Relaxed structures from a DFT study of a neutral N atom on Si's site in clean Si(111)-2×2 with adatoms

They can include metastable forms and reference structures, such as a clean host or a free molecule. Learned potentials proposed many of the starting structures, and made any amorphous part.

A slab (H12NSi122, net moment 1 μB), relaxed in r2SCAN+rVV10 with the first 36 atoms held:
135
Lattice="13.3149 0 0 6.6575 11.5311 0 0 0 30" pbc="T T F"
H 4.438 0 6
H 11.096 0 6
H 1.11 1.922 6
H 7.767 1.922 6
H 4.438 3.844 6
H 11.096 3.844 6
H 7.767 5.766 6
H 14.425 5.766 6
H 4.438 7.687 6
H 11.096 7.687 6
H 7.767 9.609 6
H 14.425 9.609 6
Si 4.438 0 7.49
Si 11.096 0 7.49
Si 1.11 1.922 7.49
Si 7.767 1.922 7.49
Si 4.438 3.844 7.49
Si 11.096 3.844 7.49
Si 7.767 5.766 7.49
Si 14.425 5.766 7.49
Si 4.438 7.687 7.49
Si 11.096 7.687 7.49
Si 7.767 9.609 7.49
Si 14.425 9.609 7.49
Si 0 0 8.275
Si 6.657 0 8.275
Si 3.329 1.922 8.275
Si 9.986 1.922 8.275
Si 6.658 3.844 8.275
Si 13.315 3.844 8.275
Si 3.329 5.766 8.275
Si 9.986 5.766 8.275
Si 6.657 7.687 8.275
Si 13.315 7.687 8.275
Si 9.986 9.609 8.275
Si 16.644 9.609 8.275
Si 0.007 0.01 10.624
Si 3.328 1.923 10.625
Si 9.986 1.918 10.632
Si 6.665 3.847 10.619
Si 13.314 3.835 10.619
Si 9.978 5.76 10.619
Si 16.64 5.765 10.631
Si 6.656 7.689 10.624
Si 13.315 7.693 10.621
Si 9.988 9.611 10.63
Si 16.632 9.61 10.625
Si 13.323 11.527 10.621
Si 2.226 0.003 11.428
Si 8.877 -0.001 11.433
Si 5.556 1.921 11.379
Si 12.205 1.921 11.426
Si 8.877 3.839 11.426
Si 15.528 3.841 11.416
Si 5.549 5.762 11.406
Si 12.204 5.763 11.367
Si 8.877 7.684 11.407
Si 15.528 7.686 11.426
Si 12.209 9.614 11.417
Si 18.856 9.621 11.378
Si 5.57 1.923 13.717
Si 12.196 5.757 13.699
Si 18.847 9.637 13.716
Si 2.229 0.008 13.793
Si 8.872 -0.001 13.798
Si 12.204 1.926 13.787
Si 8.877 3.842 13.787
Si 15.519 3.836 13.773
Si 5.555 5.759 13.758
Si 8.876 7.678 13.759
Si 15.52 7.685 13.789
Si 12.216 9.615 13.775
Si 4.473 0.03 14.549
Si 4.441 3.817 14.503
Si 14.38 5.754 14.541
Si 4.455 7.705 14.49
Si 11.114 7.669 14.507
Si 7.741 9.602 14.496
Si 11.093 0.006 14.583
Si 7.756 1.922 14.58
Si 14.419 1.921 14.593
Si 11.106 3.865 14.551
Si 7.766 5.765 14.571
Si 14.421 9.609 14.603
Si 4.49 7.724 16.829
Si 7.709 9.579 16.838
Si 4.515 0.052 16.918
Si 7.77 1.925 16.947
Si 4.466 3.768 16.85
Si 11.113 3.886 16.902
Si 14.333 5.737 16.906
Si 7.775 5.764 16.931
Si 11.142 7.612 16.855
Si 14.41 1.912 16.963
Si 14.425 9.588 16.976
Si 17.765 11.512 16.953
Si 3.329 5.752 17.292
Si 10 9.593 17.296
Si 10.02 1.96 17.657
Si 6.644 3.856 17.724
Si 16.656 9.57 17.714
Si 6.679 11.493 17.726
Si 3.314 1.911 17.753
Si 13.288 3.805 17.823
Si 9.98 5.78 17.76
Si 6.661 7.665 17.752
Si 13.309 7.676 17.8
Si 13.377 11.523 17.841
Si 16.459 5.754 19.564
Si 10.032 9.668 19.573
Si 9.622 2.35 19.921
Si 6.629 3.943 20.094
Si 10.002 5.805 20.134
Si 6.546 7.805 20.149
Si 16.815 9.486 20.071
Si 6.661 11.277 20.089
Si 3.349 1.944 20.154
Si 13.077 3.879 20.244
Si 13.175 7.525 20.204
Si 6.746 0.034 20.286
Si 9.204 0.064 20.517
Si 12.066 1.648 20.637
Si 8.904 7.825 20.643
Si 15.47 3.941 20.73
Si 5.303 5.802 20.652
Si 15.502 7.584 20.696
Si 8.949 11.42 20.709
Si 5.583 1.992 20.806
Si 12.082 9.585 20.759
N 10.458 1.192 21.086
Si 8.719 4.094 21.174
Si 12.062 5.74 21.283
Si 5.533 9.575 21.273
Si 16.594 5.781 21.98
Si 9.937 9.567 21.985

A slab (H12NSi122, net moment 1 μB), relaxed in r2SCAN+rVV10 with the first 36 atoms held:
135
Lattice="13.3149 0 0 6.6575 11.5311 0 0 0 30" pbc="T T F"
H 4.438 0 6
H 11.096 0 6
H 1.11 1.922 6
H 7.767 1.922 6
H 4.438 3.844 6
H 11.096 3.844 6
H 7.767 5.766 6
H 14.425 5.766 6
H 4.438 7.687 6
H 11.096 7.687 6
H 7.767 9.609 6
H 14.425 9.609 6
Si 4.438 0 7.49
Si 11.096 0 7.49
Si 1.11 1.922 7.49
Si 7.767 1.922 7.49
Si 4.438 3.844 7.49
Si 11.096 3.844 7.49
Si 7.767 5.766 7.49
Si 14.425 5.766 7.49
Si 4.438 7.687 7.49
Si 11.096 7.687 7.49
Si 7.767 9.609 7.49
Si 14.425 9.609 7.49
Si 0 0 8.275
Si 6.657 0 8.275
Si 3.329 1.922 8.275
Si 9.986 1.922 8.275
Si 6.658 3.844 8.275
Si 13.315 3.844 8.275
Si 3.329 5.766 8.275
Si 9.986 5.766 8.275
Si 6.657 7.687 8.275
Si 13.315 7.687 8.275
Si 9.986 9.609 8.275
Si 16.644 9.609 8.275
Si 0.004 0.009 10.624
Si 3.328 1.923 10.624
Si 9.989 1.917 10.632
Si 6.666 3.848 10.619
Si 13.314 3.832 10.622
Si 9.979 5.76 10.619
Si 16.638 5.766 10.627
Si 6.653 7.696 10.627
Si 13.314 7.688 10.623
Si 9.989 9.614 10.627
Si 16.633 9.61 10.624
Si 13.325 11.526 10.622
Si 2.223 0.004 11.422
Si 5.558 1.921 11.376
Si 12.205 1.918 11.432
Si 8.88 3.838 11.424
Si 15.53 3.842 11.415
Si 5.546 5.765 11.399
Si 12.202 5.757 11.376
Si 8.878 7.689 11.399
Si 15.528 7.687 11.422
Si 12.209 9.612 11.415
Si 18.852 9.629 11.394
Si 15.538 11.528 11.433
Si 5.573 1.92 13.713
Si 12.195 5.744 13.713
Si 5.548 5.766 13.747
Si 8.878 7.688 13.748
Si 18.838 9.653 13.74
Si 2.225 0.01 13.783
Si 12.207 1.918 13.797
Si 8.882 3.838 13.785
Si 15.526 3.836 13.773
Si 15.521 7.686 13.784
Si 12.216 9.61 13.771
Si 15.537 11.524 13.799
Si 4.466 0.027 14.531
Si 4.45 3.817 14.501
Si 7.763 5.773 14.531
Si 14.387 5.755 14.536
Si 4.452 7.71 14.497
Si 11.114 7.664 14.505
Si 7.739 9.608 14.498
Si 11.084 0.022 14.634
Si 1.112 1.923 14.596
Si 7.763 1.914 14.565
Si 11.105 3.846 14.569
Si 14.42 9.604 14.599
Si 4.483 7.746 16.838
Si 7.693 9.599 16.839
Si 4.501 0.061 16.891
Si 7.762 1.916 16.927
Si 4.457 3.789 16.851
Si 11.107 3.861 16.929
Si 14.33 5.742 16.897
Si 7.766 5.788 16.877
Si 11.139 7.635 16.854
Si 11.086 0.019 17.027
Si 14.422 1.921 16.966
Si 14.424 9.584 16.971
Si 16.631 5.776 17.295
Si 9.983 9.615 17.292
Si 6.661 3.868 17.66
Si 9.967 5.781 17.694
Si 6.66 7.678 17.747
Si 16.645 9.581 17.744
Si 6.681 11.515 17.745
Si 3.332 1.922 17.757
Si 9.959 1.986 17.771
Si 13.305 3.815 17.824
Si 13.305 7.672 17.8
Si 13.35 11.517 17.796
Si 3.371 5.68 19.57
Si 10.041 9.518 19.566
Si 6.965 3.973 20.006
Si 9.84 5.561 20.047
Si 9.653 2.516 20.07
Si 6.565 7.864 20.149
Si 16.756 9.525 20.101
Si 6.661 11.397 20.104
Si 3.493 1.934 20.157
Si 13.233 3.896 20.239
N 8.748 4.098 20.207
Si 13.161 7.433 20.202
Si 13.362 11.507 20.216
Si 8.891 7.713 20.638
Si 9.03 0.04 20.708
Si 12.119 1.839 20.709
Si 2.293 3.926 20.74
Si 5.504 5.794 20.663
Si 15.565 7.499 20.683
Si 12.096 9.517 20.742
Si 9.007 11.373 20.693
Si 5.783 2.039 20.788
Si 11.966 5.615 21.23
Si 18.839 9.647 21.237
Si 3.393 5.759 21.987
Si 9.959 9.517 21.986
Si 10.245 1.5 22.065

A slab (H12NSi122, net moment 1 μB), relaxed in r2SCAN+rVV10 with the first 36 atoms held:
135
Lattice="13.3149 0 0 6.6575 11.5311 0 0 0 30" pbc="T T F"
H 4.438 0 6
H 11.096 0 6
H 1.11 1.922 6
H 7.767 1.922 6
H 4.438 3.844 6
H 11.096 3.844 6
H 7.767 5.766 6
H 14.425 5.766 6
H 4.438 7.687 6
H 11.096 7.687 6
H 7.767 9.609 6
H 14.425 9.609 6
Si 4.438 0 7.49
Si 11.096 0 7.49
Si 1.11 1.922 7.49
Si 7.767 1.922 7.49
Si 4.438 3.844 7.49
Si 11.096 3.844 7.49
Si 7.767 5.766 7.49
Si 14.425 5.766 7.49
Si 4.438 7.687 7.49
Si 11.096 7.687 7.49
Si 7.767 9.609 7.49
Si 14.425 9.609 7.49
Si 0 0 8.275
Si 6.657 0 8.275
Si 3.329 1.922 8.275
Si 9.986 1.922 8.275
Si 6.658 3.844 8.275
Si 13.315 3.844 8.275
Si 3.329 5.766 8.275
Si 9.986 5.766 8.275
Si 6.657 7.687 8.275
Si 13.315 7.687 8.275
Si 9.986 9.609 8.275
Si 16.644 9.609 8.275
Si 13.316 0.007 10.621
Si 3.317 1.922 10.621
Si 9.988 1.922 10.635
Si 13.316 3.836 10.62
Si 6.663 3.855 10.62
Si 9.979 5.77 10.621
Si 16.642 5.768 10.635
Si 6.664 7.684 10.621
Si 13.32 7.692 10.621
Si 9.985 9.608 10.635
Si 16.636 9.606 10.62
Si 13.32 11.521 10.621
Si 5.548 1.923 11.349
Si 2.214 -0.001 11.422
Si 12.208 1.922 11.431
Si 8.88 3.849 11.421
Si 15.529 3.844 11.421
Si 5.55 5.771 11.421
Si 12.206 5.764 11.367
Si 8.875 7.686 11.434
Si 15.532 7.69 11.431
Si 12.207 9.604 11.423
Si 18.861 9.61 11.367
Si 15.537 11.527 11.421
Si 5.547 1.921 13.674
Si 12.205 5.766 13.699
Si 5.549 9.609 13.699
Si 2.208 0 13.782
Si 12.217 1.922 13.797
Si 15.522 3.842 13.781
Si 8.881 3.856 13.781
Si 5.556 5.776 13.781
Si 8.872 7.68 13.8
Si 15.528 7.697 13.797
Si 12.211 9.6 13.783
Si 15.538 11.519 13.781
Si 4.452 0.024 14.494
Si 7.742 1.922 14.49
Si 4.451 3.823 14.49
Si 11.116 3.871 14.541
Si 14.39 5.769 14.541
Si 11.111 7.653 14.546
Si 17.767 7.719 14.541
Si 7.729 9.606 14.545
Si 17.774 11.503 14.542
Si 1.118 1.921 14.611
Si 7.764 5.76 14.612
Si 14.419 9.616 14.611
Si 4.466 0.049 16.832
Si 7.699 1.918 16.832
Si 4.469 3.782 16.832
Si 11.138 3.913 16.901
Si 14.341 5.777 16.902
Si 11.125 7.623 16.9
Si 17.793 7.76 16.901
Si 7.696 9.603 16.9
Si 17.804 11.466 16.902
Si 1.111 1.92 16.989
Si 7.768 5.768 16.99
Si 14.422 9.61 16.989
Si 9.987 1.922 17.312
Si 16.643 5.767 17.309
Si 9.985 9.608 17.343
Si 6.644 0.016 17.742
Si 3.349 1.918 17.742
Si 6.648 3.826 17.734
Si 0.019 0.005 17.819
Si 13.33 3.837 17.808
Si 9.974 5.76 17.818
Si 6.659 7.673 17.818
Si 13.31 7.706 17.819
Si 16.631 9.619 17.808
Si 9.984 1.925 19.591
Si 3.331 5.764 19.59
Si 9.987 9.612 19.616
Si 6.437 0.337 20.113
Si 3.731 1.9 20.113
Si 6.447 3.481 20.104
Si 13.314 3.947 20.212
Si 10.059 5.746 20.218
Si 6.604 7.74 20.218
Si 13.215 7.667 20.221
Si 16.734 9.661 20.212
Si 6.689 11.435 20.221
N 5.545 1.916 20.357
Si 8.831 0.181 20.736
Si 12.107 1.917 20.7
Si 8.84 3.674 20.736
Si 2.399 3.895 20.736
Si 5.418 5.648 20.735
Si 15.579 7.6 20.698
Si 8.954 7.82 20.763
Si 12.027 9.74 20.785
Si 9.078 11.442 20.784
Si 12.202 5.774 21.294
Si 5.558 9.61 21.293
Si 9.981 1.923 22.007
Si 3.333 5.763 22.005
Si 9.995 9.625 22.202

A slab (H12NSi122, net moment 1 μB), relaxed in r2SCAN+rVV10 with the first 36 atoms held:
135
Lattice="13.3149 0 0 6.6575 11.5311 0 0 0 30" pbc="T T F"
H 4.438 0 6
H 11.096 0 6
H 1.11 1.922 6
H 7.767 1.922 6
H 4.438 3.844 6
H 11.096 3.844 6
H 7.767 5.766 6
H 14.425 5.766 6
H 4.438 7.687 6
H 11.096 7.687 6
H 7.767 9.609 6
H 14.425 9.609 6
Si 4.438 0 7.49
Si 11.096 0 7.49
Si 1.11 1.922 7.49
Si 7.767 1.922 7.49
Si 4.438 3.844 7.49
Si 11.096 3.844 7.49
Si 7.767 5.766 7.49
Si 14.425 5.766 7.49
Si 4.438 7.687 7.49
Si 11.096 7.687 7.49
Si 7.767 9.609 7.49
Si 14.425 9.609 7.49
Si 0 0 8.275
Si 6.657 0 8.275
Si 3.329 1.922 8.275
Si 9.986 1.922 8.275
Si 6.658 3.844 8.275
Si 13.315 3.844 8.275
Si 3.329 5.766 8.275
Si 9.986 5.766 8.275
Si 6.657 7.687 8.275
Si 13.315 7.687 8.275
Si 9.986 9.609 8.275
Si 16.644 9.609 8.275
Si 13.317 0.009 10.621
Si 3.335 1.922 10.627
Si 9.985 1.92 10.632
Si 13.314 3.832 10.62
Si 6.663 3.851 10.621
Si 3.329 5.766 10.629
Si 9.976 5.76 10.62
Si 6.653 7.693 10.627
Si 13.316 7.69 10.621
Si 9.986 9.61 10.629
Si 16.634 9.613 10.621
Si 13.323 11.525 10.621
Si 2.219 0.003 11.416
Si 8.877 0 11.429
Si 5.567 1.921 11.388
Si 12.202 1.917 11.428
Si 2.217 3.841 11.408
Si 8.874 3.839 11.428
Si 5.55 5.768 11.416
Si 12.202 5.76 11.366
Si 8.875 7.684 11.408
Si 15.533 7.69 11.416
Si 12.208 9.609 11.416
Si 18.852 9.626 11.388
Si 5.592 1.92 13.732
Si 12.198 5.753 13.698
Si 18.838 9.647 13.732
Si 2.217 0.009 13.774
Si 12.204 1.918 13.791
Si 8.873 3.841 13.791
Si 15.527 3.836 13.761
Si 5.556 5.769 13.774
Si 8.873 7.678 13.761
Si 15.529 7.694 13.773
Si 12.214 9.608 13.773
Si 15.53 11.525 13.793
Si 4.457 0.026 14.514
Si 4.449 3.814 14.495
Si 11.103 3.856 14.537
Si 14.394 5.764 14.509
Si 11.11 7.661 14.509
Si 17.767 7.717 14.514
Si 7.736 9.604 14.496
Si 11.077 0.015 14.611
Si 7.789 1.913 14.61
Si 14.424 1.925 14.587
Si 7.77 5.767 14.587
Si 14.422 9.605 14.596
Si 4.453 3.769 16.836
Si 7.695 9.585 16.836
Si 4.479 0.07 16.862
Si 11.118 3.885 16.887
Si 14.351 5.771 16.859
Si 11.136 7.627 16.858
Si 17.791 7.758 16.862
Si 11.077 0.003 16.995
Si 7.779 1.908 16.995
Si 14.423 1.924 16.954
Si 7.768 5.767 16.954
Si 14.417 9.598 16.965
Si 3.331 5.769 17.278
Si 9.989 9.612 17.279
Si 6.635 3.843 17.702
Si 6.667 11.511 17.702
Si 3.319 1.914 17.771
Si 10.03 2 17.758
Si 13.318 3.85 17.757
Si 9.989 5.772 17.756
Si 6.655 7.676 17.772
Si 13.313 7.684 17.781
Si 16.625 9.595 17.781
Si 13.311 11.508 17.781
N 10.25 2.385 19.51
Si 3.328 5.653 19.551
Si 9.882 9.555 19.551
Si 6.645 3.662 20.052
Si 19.816 11.432 20.052
Si 6.483 0.025 20.162
Si 3.488 1.878 20.172
Si 13.248 3.999 20.152
Si 10.152 5.786 20.151
Si 13.224 7.535 20.183
Si 6.537 7.804 20.173
Si 16.751 9.473 20.162
Si 11.941 2.016 20.409
Si 9.087 3.664 20.408
Si 2.272 3.863 20.692
Si 5.462 5.706 20.651
Si 15.588 7.475 20.685
Si 8.865 7.744 20.691
Si 11.99 9.552 20.685
Si 8.865 11.43 20.651
Si 15.343 11.202 20.918
Si 9.842 1.678 21.309
Si 5.594 1.91 21.258
Si 12.199 5.757 21.314
Si 18.828 9.644 21.259
Si 3.357 5.684 21.959
Si 9.899 9.595 21.959

A slab (H12NSi122, net moment 1 μB), relaxed in r2SCAN+rVV10 with the first 36 atoms held:
135
Lattice="13.3149 0 0 6.6575 11.5311 0 0 0 30" pbc="T T F"
H 4.438 0 6
H 11.096 0 6
H 1.11 1.922 6
H 7.767 1.922 6
H 4.438 3.844 6
H 11.096 3.844 6
H 7.767 5.766 6
H 14.425 5.766 6
H 4.438 7.687 6
H 11.096 7.687 6
H 7.767 9.609 6
H 14.425 9.609 6
Si 4.438 0 7.49
Si 11.096 0 7.49
Si 1.11 1.922 7.49
Si 7.767 1.922 7.49
Si 4.438 3.844 7.49
Si 11.096 3.844 7.49
Si 7.767 5.766 7.49
Si 14.425 5.766 7.49
Si 4.438 7.687 7.49
Si 11.096 7.687 7.49
Si 7.767 9.609 7.49
Si 14.425 9.609 7.49
Si 0 0 8.275
Si 6.657 0 8.275
Si 3.329 1.922 8.275
Si 9.986 1.922 8.275
Si 6.658 3.844 8.275
Si 13.315 3.844 8.275
Si 3.329 5.766 8.275
Si 9.986 5.766 8.275
Si 6.657 7.687 8.275
Si 13.315 7.687 8.275
Si 9.986 9.609 8.275
Si 16.644 9.609 8.275
Si 0.003 0.004 10.62
Si 3.312 1.921 10.622
Si 9.987 1.923 10.632
Si 13.328 3.838 10.626
Si 6.657 3.854 10.619
Si 9.981 5.77 10.621
Si 16.641 5.765 10.635
Si 6.661 7.677 10.62
Si 13.321 7.699 10.62
Si 9.982 9.608 10.637
Si 16.639 9.602 10.617
Si 13.318 11.529 10.62
Si 5.538 1.927 11.357
Si 12.209 1.921 11.419
Si 2.227 3.843 11.446
Si 8.874 3.851 11.412
Si 5.544 5.767 11.425
Si 12.212 5.769 11.361
Si 8.871 7.684 11.434
Si 15.533 7.688 11.431
Si 5.55 9.604 11.364
Si 12.206 9.615 11.419
Si 8.87 11.529 11.431
Si 15.54 11.522 11.408
Si 5.535 1.932 13.685
Si 12.219 5.773 13.69
Si 5.551 9.597 13.695
Si 2.202 0 13.796
Si 12.214 1.921 13.778
Si 2.236 3.839 13.82
Si 8.873 3.857 13.768
Si 5.547 5.769 13.786
Si 8.862 7.676 13.801
Si 15.531 7.695 13.796
Si 12.211 9.621 13.778
Si 15.545 11.507 13.762
Si 7.742 1.907 14.448
Si 4.444 0.036 14.522
Si 11.114 3.878 14.499
Si 14.402 5.767 14.55
Si 11.111 7.67 14.507
Si 17.766 7.714 14.549
Si 17.781 11.495 14.522
Si 14.421 1.924 14.61
Si 4.484 3.826 14.586
Si 7.748 5.753 14.613
Si 7.726 9.602 14.562
Si 14.421 9.613 14.605
Si 7.697 1.88 16.773
Si 11.125 3.922 16.842
Si 4.454 0.086 16.874
Si 14.355 5.771 16.907
Si 11.138 7.646 16.85
Si 17.784 7.757 16.908
Si 7.666 9.594 16.931
Si 17.805 11.455 16.878
Si 14.398 1.933 16.982
Si 4.532 3.803 16.966
Si 7.746 5.765 16.992
Si 14.42 9.615 16.982
Si 9.977 1.921 17.218
Si 9.976 9.619 17.306
Si 3.334 5.776 17.4
Si 9.973 5.793 17.716
Si 6.64 0.013 17.76
Si 13.317 0.016 17.839
Si 3.303 1.957 17.767
Si 6.788 3.761 17.826
Si 13.291 3.852 17.789
Si 13.301 7.705 17.785
Si 16.63 9.62 17.811
Si 6.631 7.662 17.869
Si 10.087 1.795 19.477
N 7.113 3.389 19.55
Si 9.902 9.693 19.58
Si 3.345 5.788 19.681
Si 3.498 2.114 20.14
Si 9.973 5.762 20.091
Si 6.579 0.244 20.153
Si 13.165 4.012 20.176
Si 13.119 7.634 20.173
Si 16.75 9.606 20.22
Si 8.735 3.643 20.259
Si 6.464 7.717 20.289
Si 19.905 11.456 20.258
Si 5.879 2.562 20.61
Si 2.323 0.004 20.739
Si 8.901 0.093 20.665
Si 12.038 1.968 20.716
Si 15.487 4.026 20.744
Si 15.461 7.634 20.711
Si 8.838 7.819 20.666
Si 12.03 9.717 20.698
Si 5.321 5.588 21.007
Si 12.051 5.785 21.265
Si 18.836 9.614 21.341
Si 9.731 2.034 21.849
Si 16.445 5.892 22.041
Si 9.966 9.617 21.987

A slab (H12NSi122, net moment 1 μB), relaxed in r2SCAN+rVV10 with the first 36 atoms held:
135
Lattice="13.3149 0 0 6.6575 11.5311 0 0 0 30" pbc="T T F"
H 4.438 0 6
H 11.096 0 6
H 1.11 1.922 6
H 7.767 1.922 6
H 4.438 3.844 6
H 11.096 3.844 6
H 7.767 5.766 6
H 14.425 5.766 6
H 4.438 7.687 6
H 11.096 7.687 6
H 7.767 9.609 6
H 14.425 9.609 6
Si 4.438 0 7.49
Si 11.096 0 7.49
Si 1.11 1.922 7.49
Si 7.767 1.922 7.49
Si 4.438 3.844 7.49
Si 11.096 3.844 7.49
Si 7.767 5.766 7.49
Si 14.425 5.766 7.49
Si 4.438 7.687 7.49
Si 11.096 7.687 7.49
Si 7.767 9.609 7.49
Si 14.425 9.609 7.49
Si 0 0 8.275
Si 6.657 0 8.275
Si 3.329 1.922 8.275
Si 9.986 1.922 8.275
Si 6.658 3.844 8.275
Si 13.315 3.844 8.275
Si 3.329 5.766 8.275
Si 9.986 5.766 8.275
Si 6.657 7.687 8.275
Si 13.315 7.687 8.275
Si 9.986 9.609 8.275
Si 16.644 9.609 8.275
Si 0.007 0.007 10.618
Si 3.338 1.922 10.63
Si 9.986 1.922 10.626
Si 13.321 3.837 10.618
Si 6.66 3.853 10.618
Si 3.329 5.766 10.63
Si 9.977 5.768 10.618
Si 6.652 7.696 10.63
Si 13.31 7.679 10.63
Si 9.986 9.609 10.63
Si 16.634 9.607 10.618
Si 13.317 11.522 10.618
Si 2.223 0.004 11.419
Si 5.572 1.922 11.395
Si 12.209 1.922 11.404
Si 2.223 3.84 11.419
Si 8.874 3.847 11.404
Si 12.193 5.745 11.395
Si 5.549 5.771 11.419
Si 8.872 7.689 11.419
Si 15.529 7.686 11.419
Si 12.207 9.604 11.419
Si 18.85 9.631 11.395
Si 15.532 11.528 11.404
Si 5.592 1.922 13.743
Si 12.183 5.727 13.743
Si 18.841 9.647 13.743
Si 2.22 0.011 13.776
Si 12.217 1.922 13.756
Si 2.22 3.833 13.776
Si 8.871 3.854 13.756
Si 5.556 5.771 13.776
Si 8.867 7.683 13.777
Si 15.525 7.692 13.776
Si 12.214 9.604 13.777
Si 15.528 11.521 13.756
Si 4.462 0.025 14.519
Si 4.461 3.818 14.518
Si 14.391 5.758 14.519
Si 11.107 7.654 14.519
Si 17.764 7.72 14.519
Si 7.734 9.616 14.519
Si 11.072 0.042 14.566
Si 1.11 1.922 14.594
Si 7.815 1.922 14.566
Si 11.072 3.802 14.566
Si 7.767 5.766 14.594
Si 14.424 9.609 14.594
Si 4.532 0.082 16.862
Si 10.961 0.234 16.929
Si 8.038 1.922 16.929
Si 10.96 3.61 16.929
Si 4.532 3.762 16.862
Si 14.307 5.726 16.862
Si 11.12 7.565 16.862
Si 17.777 7.81 16.862
Si 7.649 9.65 16.862
Si 1.123 1.922 16.962
Si 7.76 5.778 16.962
Si 14.417 9.598 16.963
Si 3.329 5.765 17.285
Si 9.986 9.609 17.285
N 9.987 1.922 17.357
Si 6.758 0.037 17.764
Si 13.233 0.07 17.764
Si 3.344 1.922 17.773
Si 6.759 3.807 17.763
Si 13.233 3.775 17.763
Si 9.967 5.66 17.763
Si 6.649 7.701 17.773
Si 13.307 7.674 17.774
Si 16.624 9.716 17.764
Si 9.984 1.924 19.244
Si 16.641 5.77 19.555
Si 9.984 9.613 19.555
Si 6.613 0.121 20.147
Si 6.611 3.725 20.146
Si 13.233 3.943 20.147
Si 10.112 5.746 20.146
Si 16.77 9.634 20.147
Si 19.888 11.434 20.147
Si 3.478 1.924 20.175
Si 13.238 7.559 20.175
Si 6.582 7.818 20.175
Si 8.978 0.177 20.526
Si 12.001 1.923 20.524
Si 8.976 3.671 20.523
Si 15.581 3.937 20.667
Si 5.444 5.762 20.667
Si 15.589 7.604 20.668
Si 8.932 7.775 20.667
Si 12.101 9.615 20.668
Si 8.922 11.442 20.667
Si 5.576 1.923 21.244
Si 12.191 5.742 21.24
Si 18.848 9.634 21.242
Si 9.985 1.925 21.904
Si 16.643 5.767 21.954
Si 9.985 9.61 21.954

A slab (H12NSi122, net moment 1 μB), relaxed in r2SCAN+rVV10 with the first 36 atoms held:
135
Lattice="13.3149 0 0 6.6575 11.5311 0 0 0 30" pbc="T T F"
H 4.438 0 6
H 11.096 0 6
H 1.11 1.922 6
H 7.767 1.922 6
H 4.438 3.844 6
H 11.096 3.844 6
H 7.767 5.766 6
H 14.425 5.766 6
H 4.438 7.687 6
H 11.096 7.687 6
H 7.767 9.609 6
H 14.425 9.609 6
Si 4.438 0 7.49
Si 11.096 0 7.49
Si 1.11 1.922 7.49
Si 7.767 1.922 7.49
Si 4.438 3.844 7.49
Si 11.096 3.844 7.49
Si 7.767 5.766 7.49
Si 14.425 5.766 7.49
Si 4.438 7.687 7.49
Si 11.096 7.687 7.49
Si 7.767 9.609 7.49
Si 14.425 9.609 7.49
Si 0 0 8.275
Si 6.657 0 8.275
Si 3.329 1.922 8.275
Si 9.986 1.922 8.275
Si 6.658 3.844 8.275
Si 13.315 3.844 8.275
Si 3.329 5.766 8.275
Si 9.986 5.766 8.275
Si 6.657 7.687 8.275
Si 13.315 7.687 8.275
Si 9.986 9.609 8.275
Si 16.644 9.609 8.275
Si 13.318 0.008 10.624
Si 3.315 1.919 10.619
Si 9.992 1.919 10.631
Si 13.324 3.837 10.625
Si 6.662 3.852 10.615
Si 9.985 5.768 10.62
Si 16.638 5.77 10.631
Si 6.659 7.688 10.62
Si 13.32 7.694 10.624
Si 9.983 9.605 10.637
Si 16.633 9.614 10.625
Si 13.319 11.518 10.619
Si 5.545 1.917 11.339
Si 8.873 0.005 11.43
Si 12.211 1.924 11.432
Si 2.225 3.843 11.43
Si 8.883 3.844 11.401
Si 5.545 5.771 11.401
Si 12.212 5.765 11.375
Si 8.872 7.679 11.428
Si 15.532 7.694 11.432
Si 12.203 9.605 11.43
Si 18.859 9.615 11.375
Si 8.873 11.527 11.43
Si 5.546 1.919 13.659
Si 12.216 5.762 13.711
Si 18.855 9.617 13.711
Si 2.213 -0.001 13.795
Si 8.869 0.001 13.797
Si 12.216 1.927 13.798
Si 2.224 3.837 13.797
Si 8.875 3.848 13.751
Si 5.552 5.767 13.751
Si 8.867 7.671 13.792
Si 15.532 7.7 13.798
Si 12.207 9.604 13.795
Si 4.456 0.031 14.522
Si 7.724 1.938 14.51
Si 4.474 3.815 14.51
Si 11.105 3.872 14.535
Si 14.411 5.765 14.548
Si 11.102 7.65 14.538
Si 4.458 7.71 14.535
Si 7.731 9.596 14.538
Si 17.759 11.519 14.548
Si 1.12 1.923 14.613
Si 7.754 5.743 14.58
Si 14.42 9.619 14.613
Si 7.523 2.253 16.84
Si 4.846 3.798 16.84
Si 11.068 0.02 16.902
Si 4.472 0.059 16.879
Si 11.155 3.921 16.893
Si 7.572 5.43 16.927
Si 14.455 5.752 16.903
Si 11.065 7.554 16.891
Si 17.789 7.778 16.893
Si 7.666 9.517 16.892
Si 1.195 1.945 16.983
Si 14.401 9.696 16.983
N 6.656 3.842 17.119
Si 9.861 2.042 17.349
Si 3.495 5.718 17.349
Si 9.974 9.588 17.297
Si 0.008 0.001 17.778
Si 6.648 0.162 17.777
Si 3.472 1.995 17.777
Si 13.351 3.844 17.796
Si 9.845 5.666 17.792
Si 6.641 7.516 17.792
Si 13.311 7.696 17.777
Si 16.625 9.641 17.796
Si 9.957 1.925 19.624
Si 3.34 5.747 19.624
Si 9.977 9.601 19.574
Si 6.625 0.087 20.183
Si 3.417 1.94 20.182
Si 13.238 3.953 20.19
Si 10.095 5.75 20.193
Si 13.239 7.551 20.172
Si 6.585 7.776 20.193
Si 16.775 9.601 20.189
Si 19.887 11.399 20.172
Si 8.955 0.091 20.744
Si 12.089 1.909 20.699
Si 6.603 3.756 20.653
Si 15.57 3.959 20.742
Si 15.579 7.583 20.7
Si 8.927 7.778 20.707
Si 12.09 9.594 20.692
Si 8.917 11.427 20.693
Si 8.938 3.752 20.847
Si 5.434 5.775 20.849
Si 5.515 1.868 21.201
Si 12.187 5.757 21.274
Si 5.547 9.591 21.276
Si 9.985 9.61 21.987
Si 10.029 1.904 22.068
Si 16.603 5.796 22.068
